Simulation summary

## amorphous InGaZnO4, Zn atom (bonded to 4 O; 2.01 Å from the defect) at an O vacancy holding one H (charge -1; as H on metal; the missing O was bonded to 1 Ga and 3 Zn; nearest metals Zn at 1.8 Å, Zn at 1.9 Å, Zn at 2.0 Å, Ga at 3.0 Å and In at 3.3 Å)
r²SCAN results
remark: such values missed their lab check; a learned potential made the glass; it may ionize in a larger cell; metals trap two of the electrons, and in HSE06 such forms are almost never as stable as charge +1
quadrupole coupling C_Q of ⁶⁷Zn: 24.9 MHz
field-gradient asymmetry η: 0.36

## a-InZnO (In:Zn = 1:3), Zn atom (bonded to 4 O; 2.59 Å from the defect) at an O vacancy holding one H (charge -1; as H on metal; the missing O was bonded to 1 In and 3 Zn; nearest metals In at 1.4 Å, Zn at 1.8 Å, Zn at 2.1 Å, Zn at 2.7 Å and Zn at 3.3 Å)
HSE06 on r²SCAN geometries results
remark: such values missed their lab check; a learned potential made the glass; it may ionize in a larger cell; metals trap two of the electrons, and in HSE06 such forms are almost never as stable as charge +1; the sign means little, as η is near 1
quadrupole coupling C_Q of ⁶⁷Zn: -23.8 MHz

## a-InZnO (In:Zn = 1:5), Zn atom (neighbours O at 1.90, 1.91 and 1.93 Å; nearest metal Zn at 3.09 Å; 2.34 Å from the defect) at an O vacancy (charge +2; the missing O was bonded to 4 Zn; nearest metals Zn at 1.9 Å, Zn at 2.3 Å, Zn at 2.3 Å, Zn at 2.6 Å and Zn at 3.1 Å)
LAK on r²SCAN geometries results
remark: such values missed their lab check; a learned potential made the glass
quadrupole coupling C_Q of ⁶⁷Zn: 52.6 MHz
field-gradient asymmetry η: 0.27

## amorphous InGaZnO_x (In/Ga/Zn molar ratio 1/3/6), Zn atom (bonded to 5 O; 3.55 Å from the defect) at an O vacancy (charge 0; the missing O was bonded to 1 In, 2 Ga and 1 Zn; nearest metals Ga at 1.6 Å, Ga at 1.7 Å, Zn at 1.8 Å, In at 2.8 Å and Ga at 3.2 Å)
r²SCAN results
remark: such values missed their lab check; a learned potential made the glass
quadrupole coupling C_Q of ⁶⁷Zn: 23.9 MHz
field-gradient asymmetry η: 0.52

## a-InZnO (In:Zn = 1:1), Zn atom (bonded to 4 O at 1.93 to 2.04 Å), quenched structure 3, no defects
r²SCAN with semicore states results
remark: such values missed their lab check; a learned potential made the glass
quadrupole coupling C_Q of ⁶⁷Zn: -16.5 MHz